rutile TiO2 in P42/mnm, Mg on Ti's site next to a vacancy of O, charge +1, spin 1/2, about C1 symmetry
functional: DD-PBE0 on HSE06 geometries
remark: this charge is never the stable one
combined contribution of all magnesium atoms to the net spin magnetisation: 0.00 electrons
combined contribution of all oxygen atoms to the net spin magnetisation: 1.06 electrons
combined contribution of all titanium atoms to the net spin magnetisation: -0.06 electrons

monoclinic zirconium dioxide, complex formed by a magnesium-for-zirconium substitution and a nitrogen-for-oxygen substitution, net charge 0, electron spin 1/2, host O site with 3 bonds to Zr averaging 2.09 Å, symmetry close to C1
functional: HSE06
combined contribution of all magnesium atoms to the net spin magnetisation: 0.01 electrons
combined contribution of all nitrogen atoms to the net spin magnetisation: 0.71 electrons
combined contribution of all oxygen atoms to the net spin magnetisation: 0.28 electrons
combined contribution of all zirconium atoms to the net spin magnetisation: 0.00 electrons

cubic magnesia (MgO) in Fm-3m, osmium-for-magnesium substitution, charge: +3 e, spin state: S = 3/2, approximate point group: m-3m (Oh)
functional: r2SCAN on HSE06 geometries
combined contribution of all magnesium atoms to the net spin magnetisation: 0.04 electrons
combined contribution of all oxygen atoms to the net spin magnetisation: 0.99 electrons
combined contribution of all osmium atoms to the net spin magnetisation: 1.97 electrons